| Crystal | Case | Functional | Remark | Molecular ΔE_ads (negative for binding) [eV] |
|---|---|---|---|---|
| amorphous SiO2 surface with an OH density of 4.1 nm⁻² | (cyclopentadienyl)tris(dimethylamido)hafnium adsorbed on a full inhibitor layer of 1,2,4-triazole (bound by triazole + OH* → C2H2N3* + H2O; 3.4 per nm²), cell footprint 1.45 nm² | r²SCAN+rVV10 | not checked against measurements; one patch of a glass that a learned potential made; the slab has a lower form | -0.91 |